At the r2SCAN level, Li$_{3}$Co$_{4}$Ni$_{3}$Ga$_{8}$ (No. 65) (remark: the magnetic order is undecided) shows a largest site-resolved magnetic moment of 1.70 μ_B, a saturation magnetisation μ_0M_s of 0.00 T, an absolute value of the spin polarization at E$_{F}$ of 0.00 % and an energy advantage of parallel spin alignment over the best alternative arrangement of -1 meV per magnetic atom.

At the r2SCAN level, the (100) facet of CuHg(SeO$_{3}$)$_{2}$ (No. 14) shows an ionization energy of 6.40 eV.

At the r2SCAN level, ZnNbN (No. 25) shows an E$_{f}$ of -0.85 eV/atom.

At the r2SCAN level, Fe$_{2}$SnGe (No. 191) shows a density of 7.54 g/cm3, an energy above the convex hull of competing phases of 106 meV per atom, an E$_{coh}$ per atom of 4.06 eV/atom and a DOS(E$_{F}$) of 0.46 per eV per atom.

According to r2SCAN+rVV10, Cu$_{2}$Ni$_{3}$S$_{4}$ (No. 150) has a volume per atom of 14.1 Å³ per atom.

At the r2SCAN level, Be2AlCN (P3m1) shows a shear elastic modulus of 126 GPa and a Young's modulus E of 317 GPa.

According to r2SCAN, Ba$_{2}$Cu$_{2}$Se$_{3}$ (No. 2) has a net magnetization of 0.00 μ_B/atom.

According to r2SCAN+rVV10, Mn2HgSn (P4/mmm) has a largest site-resolved magnetic moment of 4.07 μ_B, a saturation magnetisation μ_0M_s of 0.00 T, an absolute value of the spin polarization at E$_{F}$ of 0.00 % and an energy advantage of parallel spin alignment over the best alternative arrangement of -80.1 meV per magnetic atom.

According to r2SCAN+U, NiSnO3 (R3c) has an E$_{f}$ of -1.65 eV/atom.

According to r2SCAN, Sc$_{3}$Sn$_{4}$B (No. 119) has a density of 5.62 g/cm3, an energy above the convex hull of competing phases of 259 meV per atom, an E$_{coh}$ per atom of 4.26 eV/atom and a DOS(E$_{F}$) of 0.42 per eV per atom.

According to HSE06, HfV$_{4}$O$_{6}$ (No. 62) has an E$_{f}$ of -2.77 eV/atom.

According to r2SCAN, Zn$_{2}$WO$_{5}$ (No. 63) has a density of 6.69 g/cm3, an energy above the convex hull of competing phases of 90 meV per atom and an E$_{coh}$ per atom of 5.06 eV/atom.

According to r2SCAN+rVV10, La$_{2}$Ni$_{2}$Te$_{5}$ (No. 194) has a largest site-resolved magnetic moment of 0.07 μ_B, a saturation magnetisation μ_0M_s of 0.03 T, an absolute value of the spin polarization at E$_{F}$ of 53 % and an energy advantage of parallel spin alignment over the best alternative arrangement of 5 meV per magnetic atom.

According to r2SCAN+U, Fe8Ti3O16 (I-42d) has a net magnetization of 0.00 μ_B/atom.

At the r2SCAN level, ZrMo2N4 (Pca21) (no spin) shows an E$_{f}$ of -1.06 eV/atom.

According to r2SCAN, orthorhombic BeAlBO₄ (Cmcm, #63) has a shear elastic modulus of 189 GPa and a Young's modulus E of 456 GPa.

According to r2SCAN+rVV10, Ag$_{2}$Ga (No. 164) (spin-restricted) has a density of 9.51 g/cm3, an E$_{coh}$ per atom of 3.12 eV/atom and a DOS(E$_{F}$) of 0.296 per eV per atom.

At the r2SCAN level, lanthanum monofluoride (No. 164) (remark: the magnetic order is undecided) shows a net magnetization of 0.06 μ_B/atom.

According to HSE06, BaLa2Re4O12 (Pm) has an E$_{f}$ of -2.14 eV/atom.

According to r2SCAN+rVV10, the (10$\bar{1}$) facet of VPo$_{2}$ (No. 12) (remark: perhaps lowered by a distortion) has a γ$_{surf}$ of 0.54 J m-2.

At the r2SCAN+rVV10 level, Ag2TaSbO6 (P21/c) shows a net magnetization of 0.00 μ_B/atom.

According to r2SCAN+rVV10, SnMo$_{2}$O$_{5}$ (No. 15) has a density of 6.10 g/cm3, an energy above the convex hull of competing phases of 24 meV per atom, an E$_{coh}$ per atom of 5.67 eV/atom and a DOS(E$_{F}$) of 0.10 per eV per atom.

At the r2SCAN+rVV10 level, the (105) surface of K2HgTe2 (I-42d) shows a γ$_{surf}$ of 0.37 J m-2.

At the r2SCAN level, defect chalcopyrite CdGa2Te4 (I-4) shows a density of 5.51 g/cm3, an energy above the convex hull of competing phases of -16 meV per atom and an E$_{coh}$ per atom of 2.73 eV/atom. Measurements on it find a density of 5.77 g/cm³ (defect chalcopyrite).

At the r2SCAN level, Co$_{8}$Ni$_{5}$ (No. 166) shows an E$_{f}$ of 0.03 eV/atom.

At the HSE06 level, Cd$_{2}$OTe (No. 122) shows a calculated smallest direct gap of 0.61 eV and a calculated fundamental gap including spin–orbit effects of 0.39 eV.

According to PBEsol, TiCrGe (No. 189) has a volume per atom of 14.0 Å³ per atom.

According to r2SCAN, ScGa$_{5}$As (No. 2) has a net magnetization of 0.00 μ_B/atom.

At the r2SCAN level, LiCo$_{2}$Rh (No. 6) (remark: the magnetic order is undecided) shows a largest site-resolved magnetic moment of 2.03 μ_B, a saturation magnetisation μ_0M_s of 0.98 T, an absolute value of the spin polarization at E$_{F}$ of 50 % and an energy advantage of parallel spin alignment over the best alternative arrangement of 0.0 meV per magnetic atom.

At the r2SCAN+rVV10 level, the (11$\bar{2}$4) facet of KHgAs (No. 194) shows a γ$_{surf}$ of 0.45 J m-2.

At the r2SCAN+rVV10 level, La$_{2}$Sn$_{2}$O$_{5}$ (No. 11) shows a density of 6.48 g/cm3, an energy above the convex hull of competing phases of 172 meV per atom and an E$_{coh}$ per atom of 5.92 eV/atom.

At the r2SCAN+rVV10 level, Pt$_{2}$Ga$_{2}$Te$_{5}$ (No. 156) shows a volume per atom of 26.9 Å³ per atom.